First-principles data

Ag monomer on Os(0001) / transition-state theory on r2SCAN+rVV10 (remark: this method missed its lab check on barriers) / jump rate per path along the easiest diffusion direction at 25 °C 4e+10 s⁻¹
Sn_In + F near the interface of amorphous HfO$_{2}$ on amorphous In$_{2}$O$_{3}$, 6.6 Å from interface 1 on the amorphous In$_{2}$O$_{3}$ side / HSE06 (remark: one site in one model; one charge is only metastable; the glass itself may hold the carrier; the passivant doesn't stay bonded at the defect; includes a wider rearrangement of the stack; involves a charge at which the stack's own anions bond to each other; this method missed its lab check) / Fermi level above the amorphous In$_{2}$O$_{3}$ VBM at which charge states +2 and +1 have equal formation energy 2.18 eV
the first transition state in the aqueous cleavage of the Si-N bond of SiF3-NHSi(CH3)3 (a cluster model of SiCN) by water (helped by H3PO4), 3 further explicit waters, etchant at 1 mol/L, associative path; at this point: Si-O forms / B3LYP-D4/C-PCM / Si(central)–N(leaving) bond length 1.686 Å / magnitude of the imaginary wavenumber 141 1/cm / interatomic distance r(Si-O) for the developing bond 2.288 Å / bond angle between the attacking and departing groups 83 °
TiSi (Pnma, No. 62), Ni diffusion by exchange with a vacancy, replacing titanium, paired with a titanium vacancy, axes b < c < a, rich limits from the pure elements or spontaneous vacancy formation, competing compounds not considered / r2SCAN (remark: this method missed its lab check; diffusion in real samples may be far faster) / activation energy of diffusion with equilibrium vacancies, Ti-rich 6.26 eV / activation energy of diffusion with equilibrium vacancies, Si-rich 4.65 eV